Calculated properties

otherwise H-covered Si(001)-2×1 with rebonded SB steps, reaction B(CH3)3(g) → B(CH3)2* + CH3* (dissociative adsorption) at two neighbouring rebonded atoms at a step's foot (bare Si and bare Si), 4.73 nm² cell by RPBE//r2SCAN+rVV10 (remark: not checked against measurements) => binding energy before reaction (negative if bound) 0.03 eV, reaction energy with the separated reactants as the zero of energy, to the product -1.61 eV
hydroxylated (101) face of α-cristobalite (SiO$_2$) bearing 4.9 Q³ silanols per nm², etch step (*O)2SiF2 + FNO(g) → (*O)SiF3 + *ONO (FNO breaking the Si-O back bond; once the site has reacted with 1 HF), 1.63 nm² surface cell by HSE06-D3(BJ)//r2SCAN+rVV10 (remark: not checked against measurements) => binding energy of the reactant to the surface (negative if bound) -0.41 eV, product energy minus the sum of the isolated reactant energies -0.05 eV, net energy change from non-interacting reactants to product at the preferred site among those tested -0.22 eV
clean Si0.5Ge0.5(001)-2×1, reaction SiH2Cl2(g) → SiHCl2* + H* (dissociative adsorption) at the two atoms of one dimer (bare Si and bare Si), 2.46 nm² cell by rev-vdW-DF2//r2SCAN+rVV10 (remark: not checked against measurements; one random arrangement of the alloy) => binding energy before reaction (negative if bound) -0.37 eV, reaction energy with the separated reactants as the zero of energy, to the product -2.08 eV